Relaxed structures from a DFT study of P on C's site at the Si core of the 90° Shockley partial in SiC (F-43m)

They can include metastable forms and reference structures, such as a clean host or a free molecule. Learned potentials proposed many of the starting structures, and made any amorphous part.

The defect in the dipole's cell (C287PSi288, charge +1), relaxed in r2SCAN:
576
Lattice="15.0888 -15.1411 0.0158 16.9147 15.1411 -0.0209 0 0 12.3218" pbc="T T T"
Si 13.837 -9.783 0.008
C 8.442 -7.894 0.015
Si 15.611 -7.256 0.005
C 15.649 -5.363 0.005
C 20.928 -5.38 0.006
Si 22.701 -4.786 0.022
Si 17.439 -4.733 0.003
C 22.755 -2.901 0.024
C 27.843 -2.919 0.007
C 17.548 -2.843 0
Si 2.859 -2.193 0.01
C 2.61 -0.306 0.03
C 14.311 -0.308 0.003
Si 0.803 0.322 0.003
Si 6.02 0.388 0.002
C 16.284 2.215 -0.002
C 27.267 2.154 0.005
Si 18.085 2.845 -0.006
Si 29.043 2.823 -0.007
Si 12.826 2.902 -0.001
C 18.154 4.734 0.001
C 23.548 4.677 0.028
C 12.865 4.765 0.005
Si 25.351 5.317 0.003
Si 14.63 5.379 0.003
Si 19.949 5.353 0.005
C 9.339 7.242 -0.003
C 14.634 7.255 0.006
C 19.963 7.252 0.002
Si 11.103 7.852 0.019
Si 16.398 7.888 0
Si 21.749 7.882 0.006
C 11.08 9.714 0.047
C 16.36 9.774 -0.004
C 21.724 9.788 -0.004
Si 12.825 10.354 0.006
Si 18.121 10.408 -0.007
C 18.022 12.298 -0.015
Si 14.467 12.906 -0.018
Si 10.92 0.502 0.138
Si 23.545 2.751 0.065
Si 24.525 -2.325 0.17
C 25.058 -0.502 0.606
Si 8.803 0.499 1.159
C 26.59 -0.496 1.316
P 9.432 -2.697 1.42
C 13.051 -12.938 1.546
Si 14.811 -12.297 1.549
C 14.737 -10.407 1.548
C 20.027 -10.362 1.529
Si 16.505 -9.771 1.547
C 11.133 -7.899 1.547
C 16.491 -7.884 1.545
C 21.775 -7.88 1.537
Si 12.934 -7.263 1.548
Si 23.546 -7.292 1.55
Si 18.262 -7.249 1.544
C 12.973 -5.356 1.549
C 18.294 -5.367 1.544
C 7.522 -5.337 1.548
Si 9.361 -4.896 1.511
Si 20.07 -4.752 1.545
Si 14.784 -4.73 1.547
C 20.155 -2.868 1.54
C 14.898 -2.834 1.549
Si 16.717 -2.201 1.54
Si 11.6 -2.073 1.541
C 22.175 -0.382 1.49
C 16.948 -0.315 1.527
Si 18.772 0.313 1.499
Si 30.17 0.309 1.511
C 3.255 2.232 1.531
C 13.661 2.237 1.542
C 18.964 2.2 1.529
C 8.444 2.314 1.459
Si 20.797 2.801 1.534
Si 4.974 2.913 1.514
Si 10.197 2.949 1.524
Si 15.437 2.861 1.541
C 15.499 4.742 1.543
C 20.844 4.705 1.543
C 26.244 4.66 1.539
C 10.217 4.795 1.538
Si 6.694 5.407 1.506
Si 11.988 5.382 1.545
Si 17.277 5.371 1.541
C 22.655 7.237 1.55
C 17.29 7.261 1.541
Si 13.746 7.873 1.547
Si 19.068 7.891 1.541
C 13.711 9.748 1.549
C 19.038 9.788 1.536
Si 15.459 10.394 1.537
Si 20.813 10.431 1.536
C 15.366 12.279 1.524
Si 17.102 12.93 1.524
C 16.883 14.82 1.518
Si 11.133 -9.818 1.552
Si 7.526 -7.272 1.559
C 23.542 -5.445 1.559
Si 25.291 -4.839 1.625
C 3.816 -2.811 1.556
Si 21.929 -2.272 1.554
Si 26.964 -2.331 1.555
Si 5.586 -2.129 1.568
C 5.334 -0.247 1.607
C 11.803 -0.247 1.599
Si 3.469 0.349 1.562
Si 13.545 0.361 1.564
Si 26.269 2.719 1.552
Si 22.649 5.316 1.568
C 11.987 7.243 1.556
C 25.263 -2.996 1.715
C 24.385 2.104 1.657
Si 23.923 0.229 1.87
C 9.08 -0.253 2.914
C 29.276 -0.338 3.01
Si 21.346 0.268 3.019
Si 27.4 0.261 2.963
Si 7.573 2.955 3.01
C 7.578 4.805 3.039
C 15.712 -12.926 3.088
Si 17.459 -12.284 3.091
C 12.051 -10.428 3.09
C 17.393 -10.401 3.086
Si 13.834 -9.787 3.087
Si 19.147 -9.757 3.08
C 8.441 -7.895 3.098
C 13.825 -7.889 3.087
C 19.131 -7.886 3.082
Si 10.246 -7.271 3.099
Si 15.611 -7.257 3.085
Si 20.895 -7.271 3.079
C 15.65 -5.366 3.086
C 20.904 -5.415 3.085
C 10.269 -5.341 3.093
Si 22.671 -4.845 3.092
Si 6.641 -4.651 3.104
Si 12.099 -4.714 3.089
Si 17.438 -4.734 3.084
C 22.678 -3.02 3.089
C 27.846 -2.905 3.102
C 12.22 -2.806 3.125
C 17.545 -2.846 3.083
C 6.601 -2.666 3.119
Si 2.854 -2.196 3.091
Si 14.079 -2.187 3.11
Si 19.336 -2.222 3.078
C 2.619 -0.306 3.086
C 14.318 -0.303 3.117
C 19.553 -0.334 3.057
Si 0.816 0.323 3.069
Si 16.125 0.329 3.09
Si 10.87 0.359 3.104
C 11.013 2.242 3.061
C 16.292 2.215 3.079
C 21.66 2.156 3.097
C 27.243 2.16 3.065
C 5.817 2.357 3.065
Si 18.093 2.843 3.074
Si 29.032 2.813 3.06
Si 12.793 2.861 3.078
C 12.846 4.738 3.084
C 18.16 4.736 3.079
C 23.545 4.676 3.129
Si 25.351 5.314 3.088
Si 9.341 5.403 3.073
Si 14.619 5.365 3.083
Si 19.956 5.356 3.083
C 14.627 7.245 3.085
C 9.337 7.253 3.082
C 19.974 7.264 3.081
Si 11.106 7.848 3.102
Si 16.394 7.882 3.081
Si 21.765 7.899 3.087
C 11.09 9.699 3.129
C 16.357 9.77 3.077
C 21.757 9.828 3.076
Si 12.825 10.357 3.095
Si 18.118 10.406 3.074
C 18.019 12.295 3.064
Si 14.461 12.915 3.056
Si 8.468 -2.031 3.219
Si 6.003 0.51 3.217
Si 23.534 2.751 3.186
Si 24.359 -2.349 3.267
C 23.847 -0.515 3.731
Si 8.095 0.546 4.266
C 22.309 -0.502 4.405
C 26.733 -0.383 4.548
C 13.037 -12.941 4.622
Si 14.805 -12.302 4.627
C 14.734 -10.411 4.628
C 20.027 -10.36 4.629
Si 11.152 -9.795 4.633
Si 16.502 -9.774 4.626
C 11.146 -7.889 4.632
C 16.489 -7.887 4.626
C 21.777 -7.878 4.62
Si 12.94 -7.255 4.628
Si 18.26 -7.253 4.622
Si 23.546 -7.282 4.637
Si 7.541 -7.241 4.64
C 12.977 -5.355 4.626
C 18.29 -5.374 4.624
C 23.544 -5.429 4.644
C 7.546 -5.303 4.636
Si 20.064 -4.765 4.623
Si 9.358 -4.674 4.635
Si 14.786 -4.732 4.628
C 20.141 -2.892 4.622
C 3.788 -2.833 4.63
C 14.911 -2.843 4.638
Si 21.912 -2.329 4.612
Si 26.959 -2.274 4.632
Si 16.72 -2.202 4.628
Si 5.538 -2.141 4.65
C 16.951 -0.317 4.625
Si 3.408 0.339 4.646
Si 18.753 0.317 4.605
Si 30.149 0.306 4.57
C 3.25 2.231 4.62
C 13.638 2.224 4.621
C 18.953 2.206 4.618
C 8.434 2.342 4.553
Si 15.427 2.85 4.618
Si 20.779 2.819 4.622
Si 26.339 2.8 4.638
Si 4.973 2.915 4.618
Si 10.194 2.911 4.601
C 15.493 4.735 4.622
C 20.84 4.72 4.628
C 26.28 4.706 4.623
C 10.215 4.772 4.609
Si 22.647 5.336 4.65
Si 6.696 5.405 4.592
Si 11.984 5.374 4.627
Si 17.275 5.365 4.62
C 11.986 7.237 4.638
C 17.287 7.255 4.62
C 22.663 7.258 4.631
Si 13.746 7.868 4.627
Si 19.066 7.885 4.621
C 13.714 9.741 4.628
C 19.032 9.778 4.614
Si 15.458 10.395 4.616
Si 20.805 10.42 4.617
C 15.365 12.285 4.602
Si 17.102 12.931 4.602
C 16.885 14.823 4.582
Si 25.301 -4.827 4.684
C 25.278 -2.976 4.74
C 9.4 -2.736 4.67
Si 11.309 -2.143 4.663
C 5.154 -0.279 4.682
C 11.582 -0.265 4.698
Si 13.45 0.345 4.65
C 24.557 2.139 4.742
Si 24.989 0.256 4.955
C 7.819 -0.28 5.965
Si 21.52 0.259 6.049
Si 8.312 -2.135 6.131
C 19.642 -0.337 6.104
C 29.358 -0.342 6.125
Si 27.566 0.26 6.081
C 21.693 2.158 6.138
C 5.87 2.261 6.143
Si 7.581 2.948 6.104
C 7.575 4.798 6.128
Si 9.342 5.392 6.148
C 18.02 12.297 6.147
Si 14.466 12.906 6.143
C 15.705 -12.927 6.169
Si 17.452 -12.283 6.17
C 12.056 -10.421 6.173
C 17.393 -10.396 6.166
Si 13.837 -9.782 6.17
Si 19.145 -9.739 6.16
C 8.443 -7.883 6.179
C 13.826 -7.885 6.169
C 19.136 -7.867 6.162
Si 15.611 -7.256 6.168
Si 20.906 -7.251 6.16
Si 10.243 -7.248 6.168
C 15.65 -5.365 6.169
C 20.929 -5.38 6.166
C 10.274 -5.331 6.154
Si 22.702 -4.786 6.183
Si 6.593 -4.695 6.177
Si 12.095 -4.717 6.165
Si 17.439 -4.733 6.165
C 22.756 -2.901 6.185
C 27.843 -2.919 6.168
C 6.515 -2.801 6.174
C 12.202 -2.824 6.165
C 17.55 -2.845 6.166
Si 2.857 -2.194 6.175
Si 14.047 -2.195 6.168
Si 19.348 -2.22 6.155
C 2.606 -0.307 6.191
C 14.3 -0.313 6.167
Si 0.802 0.322 6.163
Si 16.102 0.325 6.154
Si 6.04 0.369 6.178
C 16.28 2.212 6.16
C 27.268 2.155 6.166
C 11.071 2.349 6.154
Si 18.083 2.844 6.156
Si 23.546 2.754 6.227
Si 29.043 2.823 6.155
Si 12.826 2.902 6.162
C 18.154 4.734 6.162
C 23.55 4.682 6.19
C 12.867 4.765 6.167
Si 25.352 5.326 6.166
Si 14.629 5.379 6.164
Si 19.95 5.354 6.166
C 9.339 7.244 6.158
C 14.635 7.255 6.167
C 19.965 7.253 6.163
Si 11.103 7.853 6.181
Si 16.398 7.887 6.161
Si 21.753 7.886 6.169
C 11.08 9.714 6.208
C 16.359 9.773 6.157
C 21.727 9.79 6.158
Si 12.825 10.354 6.166
Si 18.121 10.408 6.154
Si 24.525 -2.325 6.331
Si 10.917 0.506 6.302
C 25.058 -0.501 6.767
Si 8.814 0.516 7.323
C 26.59 -0.495 7.477
C 9.414 -2.735 7.612
C 8.446 2.326 7.625
C 13.051 -12.94 7.706
Si 14.811 -12.297 7.71
C 14.738 -10.408 7.708
C 20.027 -10.362 7.689
Si 11.133 -9.811 7.712
Si 16.505 -9.771 7.707
C 11.133 -7.89 7.708
C 16.493 -7.885 7.706
C 21.774 -7.877 7.698
Si 12.933 -7.257 7.709
Si 23.545 -7.291 7.711
Si 7.543 -7.234 7.721
Si 18.263 -7.249 7.704
C 12.969 -5.353 7.71
C 18.296 -5.369 7.704
C 23.542 -5.445 7.72
C 7.549 -5.296 7.71
Si 20.071 -4.752 7.706
Si 9.367 -4.666 7.671
Si 14.778 -4.73 7.708
C 20.158 -2.869 7.701
C 3.813 -2.812 7.717
C 14.887 -2.837 7.71
Si 21.931 -2.272 7.715
Si 26.965 -2.331 7.716
Si 16.708 -2.203 7.701
Si 5.594 -2.14 7.73
Si 11.346 -2.148 7.69
C 22.177 -0.382 7.65
C 16.942 -0.317 7.688
Si 3.467 0.347 7.721
Si 13.505 0.332 7.721
Si 18.769 0.312 7.66
Si 30.169 0.309 7.671
C 3.255 2.232 7.691
C 13.649 2.22 7.702
C 18.963 2.2 7.69
Si 26.269 2.723 7.713
Si 20.798 2.804 7.695
Si 4.974 2.912 7.673
Si 15.428 2.852 7.702
Si 10.199 2.953 7.685
C 15.495 4.737 7.704
C 20.847 4.71 7.704
C 26.245 4.664 7.7
C 10.218 4.798 7.699
Si 22.654 5.327 7.729
Si 6.692 5.411 7.666
Si 11.989 5.383 7.706
Si 17.275 5.368 7.702
C 11.987 7.244 7.718
C 17.289 7.259 7.702
C 22.667 7.253 7.711
Si 13.746 7.873 7.708
Si 19.068 7.89 7.702
C 13.711 9.748 7.71
C 19.036 9.787 7.697
Si 15.458 10.394 7.697
Si 20.813 10.431 7.696
C 15.363 12.279 7.684
Si 17.098 12.929 7.683
C 16.881 14.82 7.677
Si 25.292 -4.838 7.786
C 5.323 -0.254 7.769
C 11.759 -0.298 7.752
C 24.386 2.106 7.818
C 25.264 -2.996 7.876
Si 23.924 0.23 8.031
C 9.091 -0.27 9.049
Si 27.4 0.261 9.124
C 15.711 -12.926 9.248
C 12.053 -10.43 9.246
C 17.393 -10.4 9.246
Si 13.835 -9.787 9.247
Si 19.146 -9.756 9.24
C 13.826 -7.889 9.245
C 19.131 -7.885 9.243
Si 15.611 -7.258 9.245
Si 20.895 -7.27 9.241
Si 10.239 -7.24 9.243
C 15.651 -5.368 9.244
C 20.905 -5.415 9.246
C 10.259 -5.306 9.232
Si 12.085 -4.706 9.248
Si 17.438 -4.735 9.243
C 17.547 -2.848 9.238
Si 2.845 -2.196 9.243
Si 19.336 -2.222 9.237
Si 8.6 -2.096 9.155
C 2.612 -0.305 9.244
C 19.553 -0.334 9.217
C 29.275 -0.338 9.171
Si 0.813 0.324 9.229
Si 16.113 0.326 9.247
Si 21.347 0.269 9.179
C 11.015 2.239 9.221
C 16.287 2.213 9.239
C 27.243 2.16 9.225
C 5.815 2.363 9.224
Si 18.09 2.842 9.234
Si 29.032 2.812 9.219
Si 12.791 2.857 9.237
Si 7.57 2.964 9.168
C 12.846 4.736 9.245
C 18.159 4.735 9.239
C 7.576 4.812 9.2
Si 25.352 5.322 9.247
Si 9.341 5.404 9.234
Si 14.618 5.364 9.243
Si 19.956 5.357 9.243
C 14.627 7.244 9.246
C 9.337 7.255 9.243
C 19.975 7.264 9.241
Si 16.393 7.881 9.242
Si 21.768 7.903 9.246
C 16.355 9.768 9.237
C 21.758 9.83 9.237
Si 18.116 10.405 9.234
C 18.013 12.294 9.223
Si 14.461 12.915 9.217
Si 17.458 -12.283 9.25
C 8.443 -7.886 9.257
Si 22.671 -4.845 9.253
Si 6.644 -4.638 9.252
C 22.679 -3.02 9.251
C 27.846 -2.905 9.263
C 12.17 -2.806 9.26
C 6.635 -2.664 9.252
Si 14.037 -2.189 9.251
C 14.302 -0.307 9.273
Si 10.866 0.353 9.252
C 21.661 2.157 9.257
Si 23.534 2.755 9.346
C 23.547 4.68 9.29
Si 11.106 7.848 9.263
C 11.09 9.699 9.29
Si 12.825 10.357 9.255
Si 24.36 -2.349 9.428
Si 5.997 0.513 9.363
C 23.847 -0.515 9.892
Si 8.091 0.546 10.375
C 22.309 -0.502 10.565
C 9.391 -2.735 10.746
C 26.734 -0.383 10.709
Si 30.149 0.306 10.731
C 8.434 2.339 10.7
C 16.884 14.823 10.744
C 13.037 -12.942 10.782
Si 14.805 -12.302 10.787
C 14.734 -10.411 10.789
C 20.025 -10.357 10.789
Si 11.153 -9.797 10.785
Si 16.502 -9.774 10.787
C 11.148 -7.893 10.773
C 16.489 -7.887 10.786
C 21.776 -7.877 10.782
Si 12.941 -7.256 10.783
Si 18.26 -7.253 10.783
Si 23.546 -7.282 10.799
Si 7.541 -7.242 10.796
C 12.977 -5.355 10.781
C 18.29 -5.374 10.785
C 23.544 -5.428 10.806
C 7.545 -5.304 10.793
Si 20.064 -4.765 10.784
Si 25.301 -4.827 10.845
Si 9.356 -4.676 10.775
Si 14.786 -4.732 10.782
C 20.141 -2.892 10.781
C 3.779 -2.833 10.776
C 14.911 -2.842 10.774
Si 21.912 -2.329 10.772
Si 26.959 -2.275 10.793
Si 16.719 -2.203 10.777
Si 5.522 -2.139 10.766
Si 11.309 -2.143 10.808
C 5.147 -0.274 10.83
C 16.949 -0.317 10.78
Si 3.402 0.342 10.8
Si 13.448 0.345 10.809
Si 18.752 0.316 10.763
C 3.247 2.233 10.78
C 13.637 2.223 10.782
C 18.953 2.206 10.778
Si 15.427 2.849 10.778
Si 20.778 2.818 10.782
Si 26.339 2.8 10.797
Si 4.968 2.921 10.775
Si 10.193 2.908 10.756
C 15.493 4.735 10.782
C 20.84 4.72 10.788
C 26.28 4.705 10.781
C 10.215 4.77 10.769
Si 22.646 5.336 10.81
Si 6.695 5.406 10.753
Si 11.983 5.373 10.786
Si 17.274 5.365 10.78
C 11.986 7.236 10.799
C 17.287 7.255 10.781
C 22.662 7.257 10.792
Si 13.746 7.867 10.788
Si 19.065 7.884 10.78
C 13.714 9.74 10.789
C 19.03 9.778 10.774
Si 15.458 10.395 10.777
Si 20.803 10.419 10.772
C 15.365 12.284 10.763
Si 17.102 12.931 10.762
C 25.278 -2.976 10.901
C 11.58 -0.266 10.858
C 24.558 2.139 10.902
Si 24.989 0.256 11.115
Si 8.162 -2.052 12.048
C 7.79 -0.231 12.08
Si 21.519 0.258 12.209
Si 27.566 0.259 12.242
C 15.705 -12.927 12.33
Si 17.452 -12.282 12.331
C 12.055 -10.421 12.331
C 17.392 -10.396 12.328
Si 19.144 -9.738 12.322
C 13.825 -7.885 12.328
C 19.136 -7.867 12.324
Si 10.252 -7.283 12.308
Si 20.906 -7.252 12.322
C 10.287 -5.374 12.288
Si 6.587 -4.705 12.323
Si 12.109 -4.726 12.323
C 6.467 -2.803 12.303
C 12.25 -2.823 12.303
Si 14.087 -2.193 12.308
Si 19.347 -2.219 12.314
C 19.641 -0.337 12.263
C 29.359 -0.342 12.287
Si 16.111 0.328 12.312
C 21.692 2.156 12.299
C 5.863 2.271 12.3
C 11.068 2.344 12.314
Si 7.582 2.941 12.257
C 7.576 4.793 12.288
Si 9.342 5.39 12.308
